Calculated properties

At the r2SCAN+rVV10 level, AsH3 on Si(111) terminated by one H atom per surface Si atom (coverage 0.87 per nm², intact) shows an E_def,surf of 0.00 eV, an adsorbate contribution to the deformation energy of 0.00 eV, an interaction energy of adsorbate and substrate frozen in their adsorbed geometries of -0.13 eV, a nonlocal dispersion contribution to the adsorption energy of -0.10 eV, an adsorption-induced change in zero-point energy of 0.02 eV and a highest-frequency harmonic mode of the adsorbate of 2198 1/cm.
At the ωB97M-V//ωB97X-D3(BJ) level, gaseous GeBr⁻ (anion of: bromogermylidyne radical) shows a ground state multiplicity M of 3.
According to r2SCAN+rVV10, a surface Al atom (bonded to 9 Al, and to Cl of the adsorbate; 0.2 Å above the adsorbate-free surface's top heavy atom) beside reacted SiH2Cl2 (split into ClH2Si (on Al) and Cl (on Al)) on bare Al(111) surface (coverage 0.91 per nm²) (remark: other products may be lower) has a smallest bond length d(Al–Al) of 2.80 angstrom, a longest Al–Al bond length of 2.97 angstrom and a surface–adsorbate Al–Cl bond length of 2.53 angstrom.
According to r2SCAN+rVV10, the reaction HCOOH → CHO2* + H* (by C-H scission) on pristine Mo(110) (1.12 nm² cell) has a Bader charge on the reacting C atom in the transition state of 0.89 e and a Bader charge on the reacting H atom in the transition state of -0.13 e.
At the r²SCAN level, a complex of an interstitial hydrogen atom and a nitrogen atom occupying an oxygen lattice site (H_i–N_O) in hafnium oxide (HfO2) (Pca21) (charge -2, at a 4-fold site of O, C1 symmetry, local vibrational mode: the 2nd highest of 3) shows a harmonic vibrational wavenumber of 1302 1/cm and a harmonic frequency with the defect's H replaced by D of 943 1/cm.
At the r²SCAN level, a complex of interstitial oxygen and interstitial oxygen (O_i–O_i) in monoclinic ZrO2 (P21/c) (charge +2, C1 symmetry) shows a mean distance from O to 2 O neighbours (for the defect's O with the shorter distance to its nearest O) of 1.472 Å, a bond length O-O (the 2nd shortest at the defect) of 1.483 Å and a total spin magnetic moment of 0 Bohr magnetons.
According to r2SCAN ΔSCF, interstitial arsenic (As_i) in CuAu-I ordered GaInAs2 (P-4m2) (In and Ga in alternate (001) planes (the real alloy is mostly random), charge +1, atom: As with 1 Ga at 2.33 Å and 2 As at 2.44 Å, part of the defect) (remark: such values missed their lab check; one k-point can split like atoms by about 0.3 eV) has a ΔE_B(As 3d) relative to the perfect crystal of 0.65 eV, an As 3d BE shift due to initial-state effects, relative to the perfect lattice of 0.62 eV and a final-state contribution to the As 3d core-level shift relative to the perfect crystal of 0.03 eV.
According to PBE0-D3(BJ)//ωB97X-D3(BJ), the gas-phase dissociative electron attachment e⁻ + MoF5(SMe) → MoF5 + SMe⁻ (remark: not checked against measurements) has a reaction threshold energy from thermochemistry at 0 K of -0.37 eV.
According to r²SCAN, rocksalt-structured GaN with substitutional Er at a cation fraction of 8.33% (stress-free, one quasi-random Ga44Er4N48 cell) (remark: the same calculation in r2SCAN+rVV10 missed its lab check) has an energy relative to the wurtzite phase of 805.6 meV per formula unit.
At the PBEsol on r2SCAN geometries level, glide by [001] on the (010) slip plane of titanium silicide (TiSi) (Pnma) (between atomic planes 1.82 Å apart, axes b < c < a) (remark: not checked against measurements) shows an unstable stacking fault energy γ_usf with relaxation only normal to the slip plane of 2265 mJ/m².
According to r2SCAN+rVV10, the reaction B-C + HF → B-F + H-C of one molecule with one B-C bond in a-SiBCN (8 at.% H, Si28B24N54C8H10 supercell) (at one 1.61 Å bond picked as typical, with the attacked B bonded to 2 N and 1 C, and the leaving C to 1 B and 3 Si at angles of 102°, 110° and 132° to the bond, at the transition state) (remark: the glass is a bond-switching model) has a QTAIM charge of the attacked B center of 2.19 e, a Bader charge on the leaving C atom of -2.51 e, a Bader charge of the fluorine from the molecule of -0.74 e and a Bader charge q(H) of the transferred atom of 0.42 e.
At the ωB97M-V//ωB97X-D3(BJ) level, the gas-phase silylation Co(tmeda)Cl2 + SiH4 → Co(tmeda)(SiH3)Cl + HCl (tmeda: tetramethylethylenediamine) shows an Eckart transmission coefficient for the highest-energy transition state at 100 °C of 1.4, an Eckart transmission coefficient for the highest-energy transition state at 200 °C of 1.3, an Eckart transmission coefficient for the highest-energy transition state at 300 °C of 1.2 and an Eckart transmission coefficient for the highest-energy transition state at 400 °C of 1.1.
According to r²SCAN, a complex of a titanium atom occupying a gallium lattice site and a carbon atom occupying an oxygen lattice site (TiGa–CO) in β-Ga2O3 (charge +1, at a 3-fold site of O and a 6-fold site of Ga, Cs symmetry, atom: the defect's C, with 1 O, 2 Ga and 1 Ti as neighbours) has an Einstein frequency along the stiffest axis (all other atoms fixed) of 741 1/cm, a second-highest vibrational wavenumber from the single-atom partial Hessian (all other atoms frozen) of 706 1/cm and an Einstein wavenumber along the softest principal axis (all other atoms fixed) of 633 1/cm.
According to PBE0-D3(BJ)/SMD//B3LYP-D4 with no outer waters, the aqueous conversion of [Au(C3H3O4)(OH)(H2O)2]⁺ (square planar, singlet, ligand bound by 1 carboxyl O, protonated at carboxyl O) to [Au(C3H2O4)(H2O)2]⁺ (square planar, singlet, ligand bound by 2 carboxyl O) (balanced by liquid water; ligand, in any protonation state: malonate) (remark: not checked against measurements) has a standard Gibbs free energy change at 25 °C of -3.8 kJ/mol.
At the r2SCAN with HSE06 band edges level, an arsenic atom occupying a fluorine lattice site (AsF) in rhombohedral YOF (R-3m) (remark: a further charge may be stable) shows a highest thermodynamically stable charge state of 4 e and a lowest stable charge state of -2 e.
At the LAK on r2SCAN geometries level, 4H-SiC (P63mc) with Te on 2.78% of the Si sites (1.3×10²¹ cm⁻³) (periodic array of neutral dopants, site beside 4 C (quasi-cubic), at the undoped r2SCAN lattice, site symmetry m, no spin-orbit coupling) (remark: not checked against measurements; another form is close in energy, and other methods may prefer it; one dopant per cell can't show mixed charge states) shows a free carriers per dopant in the host bands of 0.00.
At the r²SCAN level, an O atom (bonded to 1 In, 1 Ga and 1 Zn; 3.22 Å from the defect) at an O vacancy (charge 0; the missing O was bonded to 3 Ga; nearest metals Ga at 1.6 Å, Ga at 1.7 Å, Ga at 2.4 Å, Ga at 2.8 Å and Ga at 3.2 Å) in In-Ga-Zn oxide (amorphous, 1:4:1 metal atomic ratio) (remark: such values missed their lab check; a learned potential made the glass) shows a ¹⁷O quadrupolar coupling constant C_Q of 5.29 MHz and a quadrupole asymmetry parameter η of 0.59.
At the rev-vdW-DF2 level, the dissociation of adsorbed SiI2N(CH3)2 into adsorbed N(CH3)2 and SiI2 on the Si-terminated C54 TiSi2(111) surface (remark: not checked against measurements) shows a surface reaction energy ΔE, each adsorbate in its own cell of 0.20 eV.
At the transition-state theory on r2SCAN+rVV10 level, the reaction [C4H7O]* + Ru(PhEt)(Et-chd) → [C4H7O]Ru(PhEt)* + Et-chd (Ru(PhEt)(Et-chd) = (1-ethyl-1,4-cyclohexadiene)(ethylbenzene)ruthenium) at a full inhibitor layer of butanal (bound by butanal → C4H7O* + ½ H2; 5.6 per nm²) on clean TiN(100) surface (1.78 nm² cell, gas at 10 Pa) (remark: not checked against measurements; from a constrained structure, not a true saddle; its electronic state is in doubt; the final products' energy is unknown; with estimated vibrations) shows a log10 of the net rate per site in s⁻¹ at 150 °C, ignoring competing reactions of -55.1, a log10 of the net rate per site in s⁻¹ at 250 °C, ignoring competing reactions of -44.9 and a log10 of the net rate per site in s⁻¹ at 350 °C, ignoring competing reactions of -37.9.
According to HSE06-D3(BJ)//r2SCAN+rVV10 with a ωB97M-V cluster correction, the etch step (*Ge)2(*GeCl)SiCl + HCl(g) → (*Ge)2SiCl2 + *GeHCl (HCl breaking the Si-Ge dimer bond) on Si0.5Ge0.5(100)-(2×1), with one Cl on each dimer atom (at the Si that starts bonded to Cl at 2.04, Ge at 2.38, Ge at 2.39 and Ge at 2.46 Å, whose 2.46 Å bond breaks, 1.22 nm² cell) (remark: not checked against measurements; one random arrangement of the alloy) has an adsorption energy E_ads before reaction (negative = exothermic) of -0.16 eV and an E(product) − E(separated reactants) of -0.17 eV.
At the DD-RSH-CAM level, a platinum atom occupying a boron lattice site (PtB) in h-BN shows a highest thermodynamically stable charge state of 1 e and a lowest stable charge state of -3 e.
At the transition-state theory on optB88-vdW//r2SCAN+rVV10 (no better than guessing on published processes) level, the initial uptake of SiH2I2 with no inhibitor on Si(100)-(2×1), with one H on each dimer atom versus amorphous Si3N4 with 4.3 NH2 and 4.3 NH per nm² (precursor at 10 Pa) (remark: r2SCAN+rVV10 missed its lab check on sticking probabilities; first steps on ideal surfaces, not a film's selectivity; one patch of a glass that a learned potential made; the limits are for a further step that takes 1 s or no time; the slab has a lower form; this approach missed its lab check on selectivity; uptake on H-terminated Si is rough) shows a lower bound for the base-10 logarithm of the ratio of uptake rates on H-passivated Si versus Si3N4 at 250 °C of -13.7, a lower bound for the base-10 logarithm of the ratio of uptake rates on H-passivated Si versus Si3N4 at 400 °C of -10.2, a lower bound for the base-10 logarithm of the ratio of uptake rates on H-passivated Si versus Si3N4 at 550 °C of -8.0, an upper bound on log₁₀[r_uptake(H-terminated Si)/r_uptake(Si3N4)] at T = 250 °C of -11.7, an upper bound on log₁₀[r_uptake(H-terminated Si)/r_uptake(Si3N4)] at T = 400 °C of -8.6 and an upper bound on log₁₀[r_uptake(H-terminated Si)/r_uptake(Si3N4)] at T = 550 °C of -6.6.
At the RPBE at r2SCAN's lattice level, a complex of an interstitial hydrogen atom and interstitial carbon (H_i–C_i) in 4H-SiC (4H polytype, charge +1, Cs symmetry, local vibrational mode: the highest of 6, mainly a stretch of C-H) shows a harmonic vibrational wavenumber of 2853 1/cm.
According to RPBE//rev-vdW-DF2, the reaction RhCp(CO)2* → RhCp(CO)* + CO* on Rh(111) precovered with 1.3 (Cp) per nm² (1.57 nm² cell) has a transition-state energy relative to the gas-phase reactant of -1.24 eV.
At the r²SCAN level, wurtzite GaN containing 16.7 at.% lanthanum relative to total cations ((0001) film at 0% biaxial strain, one quasi-random Ga40La8N48 cell) (remark: not checked against measurements) shows a unit-cell dimension a of 3.322 angstrom and a c-axis lattice parameter of 5.344 angstrom.
According to LAK on r2SCAN geometries, As-site-doped GaAs (F-43m) with 6.9×10²⁰ C atoms per cm³ (3.12% of that sublattice) (periodic array of neutral dopants, at the undoped r2SCAN lattice, no spin-orbit coupling) (remark: not checked against measurements) has a doping-induced shift of the lowest level of the split conduction band edge of -0.171 eV, a CB-edge spectral weight in the lowest split level of 77 %, a doping-induced shift of the second-lowest level of the split conduction band edge of 0.243 eV and a spectral weight of the second-lowest sublevel of the split CBM of 19 %.
According to transition-state theory on r2SCAN+rVV10 (no better than guessing on published processes), the initial uptake of tricarbonyl(trimethylenemethane)ruthenium after the inhibitor benzotriazole (100 Pa; a layer with a one-molecule gap in each cell wherever it stays) on clean (0001) surface of ruthenium in comparison with amorphous SiO2 bearing 4.1 OH per square nanometer (precursor at 10 Pa) (remark: this method missed its lab check on sticking probabilities; first steps on ideal surfaces, not a film's selectivity; one patch of a glass that a learned potential made; the limits are for a further step that takes 1 s or no time; the reference surface relaxed to a lower form; the slab has a lower form; this approach missed its lab check on selectivity; uptake on Ru(0001) may be too high; uptake on SiO2 may be too low) has a lower bound on log10(r_uptake on Ru(0001) / r_uptake on SiO2) at 350 °C of 11.5 and an upper bound on log10 of the uptake-rate ratio, Ru(0001) to SiO2, at 350 °C of 12.8.
At the HSE06-D3(BJ)//r2SCAN+rVV10 level, the etch step (*O)3SiF + CF2(g) → (*O)2SiF-CF2-*O (CF2 inserting into the Si-O back bond) on α-cristobalite SiO2(101) with a surface F concentration of 4.9 × 10¹⁴ atoms/cm² (1.63 nm² cell) shows a calculated energy gap E_g of the thin slab with its surface states prior to the reaction of 8.23 eV, an energy of the highest occupied state of the initial slab, referenced to vacuum of -10.3 eV, a LUMO level of the slab before the etch step (E_vac = 0) of -2.07 eV, a calculated HOMO–LUMO gap of the thin slab at the transition state, including surface states of 7.66 eV and a calculated bandgap of the thin slab with surface states in the adsorbed-product configuration of 7.77 eV.
At the CCSD(T)//ωB97X-D3(BJ) level, gaseous SiEt(OMe)2 (name: ethyldimethoxosilicon) (remark: not checked against measurements) shows a vertical ionization potential of 7.18 eV, an adiabatic ionisation energy of 5.85 eV, a vertical EA of 0.44 eV, an adiabatic EA of 1.21 eV and a vertical detachment energy (VDE) of the anion of 1.94 eV.
According to LAK on r2SCAN geometries, an O atom (bonded to 4 In at 2.09 to 2.63 Å) in amorphous In-Ga-Zn oxide (In:Ga:Zn = 2:1:2) (defect-free, quenched sample 3) (remark: such values missed their lab check; a learned potential made the glass) has a ¹⁷O quadrupolar coupling constant C_Q of -1.89 MHz.
At the harmonic transition-state theory on RPBE//rev-vdW-DF2 level, the CCN* → C2* + N* step on ruthenium/silicon-terminated CsCl-type RuSi(110) (remark: a much lower path may exist) shows a decadic logarithm of the forward rate coefficient in s⁻¹ at 200 °C of -14.2, a decadic logarithm of the forward rate coefficient in s⁻¹ at 300 °C of -9.7, a decadic logarithm of the forward rate coefficient in s⁻¹ at 400 °C of -6.5 and a log10 of the reverse rate constant in s⁻¹ at 300 °C, per site at unit coverages of -0.5.
According to PW6B95-D3(BJ)//ωB97X-D3(BJ), the gas-phase abstraction Nb((CH3)3CN)(N(CH3)2)3 + H → Nb((CH3)3CN)(CH3NCH2)(N(CH3)2)2 + H2 (remark: the same calculation in ωB97M-V missed its lab check on transition metals' reaction enthalpies) has an enthalpy of reaction at 298 K of -67.7 kJ/mol.